Calculated properties

With DFT (PBEsol), we obtain for Si2CGe (space group P3m1) (under biaxial strain of +2% in the (0001) plane) an electronic DOS in a window of about ±0.2 eV centered on the Fermi energy of 0.135 states/eV per atom, an E_strained − E_unstrained of 7.969 meV/atom and an average in-plane stress (tensile positive) of 4.218 GPa.

Calculations on Sc3Ru2 (space group P63/m) (in the Lu3Ru2 lattice) with DFT (PBE) (remark: doubtful) yield an electronic DOS in a window of about ±0.2 eV centered on the Fermi energy of 0.574 states/eV per atom.

Calculations on BaSrTi2Se6 (space group P4/mmm) (at 2 GPa) with DFT (PBE) (remark: doubtful) yield an electronic DOS in a window of about ±0.2 eV centered on the Fermi energy of 0.323 states/eV per atom.

Calculations on CoCuAl2 (space group P4/mmm) with r2SCAN meta-GGA yield an electronic DOS in a window of about ±0.2 eV centered on the Fermi energy of 0.275 states/eV per atom, an average Fermi velocity of 7.643 10⁵ m/s, a degree of spin polarisation around EF of -0.13 % and a maximum spin magnetic moment on a single atom of 0.776 Bohr magnetons.